Within AM05+U, a neutral Sr self-interstitial in Sr4RuFeO8 (Cmmm) (28-atom host supercell) (remark: doubtful) is found to have a density of states within about 0.4 eV of the Fermi energy of 0.288 states/eV per atom, a spin polarisation of the electronic states near the Fermi level of 0.98 %, a net μ_spin per cell of 10.09 μ_B and a largest local spin magnetic moment μ_spin of 4.174 μ_B.
Ta3TiV6Cu2 (R3m) was studied in r2SCAN+SOC (remark: doubtful: it includes the strain energy of another functional's geometry), where its E_form equals -0.01 eV per atom.